Calculated properties

| Formula | Symmetry | Functional | Electronic density of states at the Fermi level N(EF) [per eV per atom] |
|---|---|---|---|
| YTe2S | Cmcm | r2SCAN+rVV10 | 0.151 |
| ScTa3O6 | R-3 | DFT (r2SCAN) | 0.131 |
| ScTeS | C2/m | DFT (r2SCAN) | 0.11 |
| Mg4Hg2CdGa | I4/mcm | DFT (r2SCAN) | 0.35 |
| W3B5 | P-62m | DFT (r2SCAN) | 0.31 |
| Sc3GeB | Pm-3m | DFT (r2SCAN) | 0.216 |
| In3SnO6 | R-3 | DFT (r2SCAN) | 0.087 |
| MnP-type iridium monosilicide | Pnma | DFT (r2SCAN) | 0.349 |